HSE06 hybrid DFT predicts that CuBiBr$_2$I$_2$ [P2/m] has a calculated band gap of 0.75 eV.

SevenNet-0 (machine-learned potential) predicts that Ti$_2$MnOs [Fm-3m] (under 4.5 GPa) has a lowest optical phonon at the zone centre (negative if imaginary) of 116.3 cm⁻¹.

PET-OMat-S (machine-learned potential) predicts that BaGa$_2$As$_2$ [P2$_1$/c] ((001) in-plane biaxial strain of +1.2%) has an energy relative to the unstrained cell of 1.295 meV/atom and a mean in-plane stress, positive in tension of 0.654 GPa.

GGA-PBEsol gives Ta$_3$SbO$_{10}$ [Pmm2] a lattice constant a of 3.853 Å, a lattice constant b of 3.853 Å, a lattice constant c of 13.03 Å, a density of 7.080 g/cm³, a mean distance to the nearest neighbour of 1.933 Å and a shortest distance from O to its first shell of neighbours of 1.869 Å.

r2SCAN meta-GGA gives In$_3$AlN$_4$ [Pc] ((001) in-plane biaxial strain of +1%) a longest distance from In to its first shell of neighbours of 2.236 Å and a strain normal to the (001) plane of -0.819 %.

PET-MAD-S 1.6 (machine-learned potential) predicts that TlGaBi$_2$ [P4/mmm] (remark: doubtful: it relaxed to a cell whose proportions differ from the given one's by over 8%) has an elastic constant C44 of 10.74 GPa.

revPBE gives Ca$_2$RuNbO$_6$ [P4/mmm] (under 1.5 GPa) a calculated band gap of 0.00 eV.

PBE+D3(BJ) predicts that Sb$_2$Se$_2$Te [R-3m] ((0001) in-plane biaxial strain of +2%) has a lowest optical phonon at the zone centre (negative if imaginary) of 57.84 cm⁻¹.

mBJ gives K$_2$S [Pnma] (same cell size and shape as Rb$_2$S) a calculated smallest direct gap of 4.456 eV.

DFT-LDA gives LaPbAlTiO$_6$ [P4$_2$/mmc] a calculated smallest direct gap of 2.293 eV.

AM05 predicts that BeCdO$_2$ [P3m1] has a volume of 11.1 Å³ per atom.

PBE+U gives Sr3VRuO7 [I4mm] a volume of 13.2 Å³ per atom.

GGA-PBE gives a 2D sheet of GaGe$_2$SbS$_5$ a mean electron effective mass of 0.73 electron masses.

GGA-PBE predicts that AlN (under 3 GPa) has a hole mass (harmonic mean over directions) of 0.659 m_e.

GGA-PBEsol predicts that Fe3CuZn4 [Im-3m] (remark: not the ground state) has a density of states within about 0.4 eV of the Fermi level of 1.102 states/eV per atom and a largest spin moment on one atom of 2.157 μB.

HSE06@PBE gives ZnGaPS [R3m] (-1.5% biaxial strain in the (0001) plane) a calculated smallest direct gap of 2.781 eV.

GGA-PBEsol gives a 2D sheet of Ge$_2$SSe (same cell size and shape as Sn$_2$SSe) an electron affinity of 3.83 eV.

GGA-PBE gives HfNbO4 [#115] ((001) in-plane biaxial strain of +1%) an energy relative to the unstrained cell of 3.671 meV/atom and a mean in-plane stress, positive in tension of 5.605 GPa.

r2SCAN meta-GGA gives a sheet of GaS (+6% uniaxial strain in its plane, at right angles to a shortest lattice vector) a lowest optical phonon at the zone centre (negative if imaginary) of 63.36 cm⁻¹.

DFT-LDA predicts that MnGa$_2$Se$_4$ [I-42m] ((001) in-plane biaxial strain of -2.4%) has a net magnetic moment of 0.00 μB per atom.

r2SCAN meta-GGA gives NiIn$_2$S$_4$ [Fd-3m] a net magnetic moment of 0.29 μB per atom.

r2SCAN meta-GGA gives MgIn$_3$ [Pm-3m] a density of 6.328 g/cm³, a mean distance to the nearest neighbour of 3.246 Å, a lattice constant a of 4.591 Å and a mean distance from the Mg site to its 12 nearest neighbours of 3.246 Å. In the lab, it shows a = 4.6 Å (L1_2 (AuCu3 type)).

GGA-PBE gives CdZn$_3$S$_2$Se$_2$ [P3m1] ((0001) in-plane biaxial strain of -2.4%) a hole mass (harmonic mean over directions) of 0.325 m_e, an energy relative to the unstrained cell of 10.06 meV/atom and a mean in-plane stress, positive in tension of -2.846 GPa.

GGA-PBEsol gives CdHgZnS3 [P3m1] (-1.2% biaxial strain in the (0001) plane) a lowest optical phonon at the zone centre (negative if imaginary) of 28.09 cm⁻¹.

PET-OMat-S (machine-learned potential) predicts that Al$_2$AsSb [P3m1] (ε_[1-100] = +1.5%, uniaxial) has a lowest optical phonon at the zone centre (negative if imaginary) of 58.32 cm⁻¹.

PW91 predicts that InGaPAs [R3m] has a formation energy of -0.26 eV per atom.

GGA-PBEsol predicts that Ba$_2$SbNbTe$_6$ [P-3m1] (under 2 GPa) has a volume of 31.5 Å³ per atom.

r2SCAN meta-GGA gives AlBAs$_2$ [R3m] a lowest optical phonon at the zone centre (negative if imaginary) of 95.92 cm⁻¹.

GGA-PBEsol predicts that In$_2$GaPAs$_2$ [Immm] has a longest distance from In to its first shell of neighbours of 2.866 Å.

RPBE predicts that PbGe [F-43m] has a density of states within about 0.2 eV of the Fermi level of 0.208 states/eV per atom and a mean Fermi velocity of 7.345 10⁵ m/s.

r2SCAN meta-GGA gives Ca$_2$Mg$_4$SbBi$_3$ [P3m1] a density of 5.183 g/cm³, a mean distance to the nearest neighbour of 2.979 Å, a lattice constant a of 4.725 Å, a lattice constant c of 15.35 Å and a mean distance from the Sb site to its 7 nearest neighbours of 3.061 Å.

GGA-PBEsol predicts that HfZrTi$_2$Nb$_2$N$_6$ [P3m1] has a density of states within about 0.4 eV of the Fermi level of 0.389 states/eV per atom.